First-principles data

[MACE-MPA-0 (machine-learned potential)] ordered RhNiAs0.5P0.5 [P4mm, No. 99], point defect Bi_As, 1 in 4: energy of substitution = 2.0 eV
[r²SCAN+rVV10] Pt5Al3 [Pbam], As substituting for Al (next to 2 Al and 10 Pt), 1 in 12: energy of substitution = 3.0 eV
[LDA] ilmenite-type ZnGeO3 [R-3], Se substituting for Ge, 1 in 8 (remark: doubtful: it includes the strain energy of another functional's geometry): energy of substitution = 4.6 eV
[TM] A15 trimolybdenum silicide, point defect W_Si, 1 in 8 (remark: doubtful: it includes the strain energy of another functional's geometry): energy of substitution = 2.7 eV